According to r2SCAN, B2 Ir1 V2 (221) (space group Pnnm, no. 58) has a surface energy σ of 2.8 J m-2.
According to r2SCAN, the (100) surface of Y2Mo4O15 (space group P21/c) has a surface energy σ of 0.4 J m-2.
At the r2SCAN level, the (001) surface of Hf4ZrN6 (space group Cmcm) shows a surface energy σ of 1.6 J m-2.
At the r2SCAN level, the (10-1) surface of YTi4N6 (space group C2/m) shows a surface energy σ of 0.6 J m-2.
At the r2SCAN level, Co1 Sb2 Ti5 (210) (space group I4/mcm, no. 140) shows a surface energy σ of 1.5 J m-2.
According to r2SCAN, kagome Fe<sub>3</sub>Sn<sub>2</sub> (0001) has a surface energy σ of 0.9 J m-2.
At the r2SCAN+rVV10 level, In1 K1 Te2 (110) (space group I4/mcm, no. 140) shows a surface energy σ of 0.3 J m-2.
According to r2SCAN, the (21-30) surface of Sc6As2S (space group P-62m) has a surface energy σ of 1.1 J m-2.
At the r2SCAN level, C2 Sb1 Ti3 (0001) (space group P6<sub>3</sub>/mmc, no. 194) shows a surface energy σ of 0.9 J m-2.
According to r2SCAN, Ge1 Rh5 V2 (113) (space group P4/mmm, no. 123) has a surface energy σ of 2.2 J m-2.
At the r2SCAN+rVV10 level, Cd1 Cs1 La1 Te3 (130) (space group Cmcm, no. 63) shows a surface energy σ of 0.4 J m-2.
At the r2SCAN level, Mg1 Sn2 Y1 (001) (space group I-42m, no. 121) shows a surface energy σ of 0.8 J m-2.